DFT results

r2SCAN meta-GGA predicts that TiNiSi-type MnCoGe has a crystallographic density D_x of 7.96 g/cm³, an energy above the convex hull of competing phases of 21 meV/atom, a cohesive energy per atom of 4.17 eV atom⁻¹ and a N(E_F) of 0.16 per eV per atom.